DFT results

Q: What does r2SCAN+rVV10 give for BaCuSiTe3 [Pc]?
A: The formation energy per atom is -0.8 eV per atom.

Q: What does r2SCAN+rVV10 give for Cd3MgTe4 [P-43m, No. 215]?
A: The formation energy per atom is -0.6 eV per atom.

Q: What does r2SCAN give for B2 GaCo [Pm-3m, No. 221] (no spin)?
A: The formation energy per atom is -0.2 eV per atom.
In experiments on GaCo (B2, Pm-3m), the formation enthalpy is -71 kJ/mol.

Q: What does r2SCAN+rVV10 give for BaS3 [P-421m, No. 113]?
A: The formation energy per atom is -1.3 eV per atom.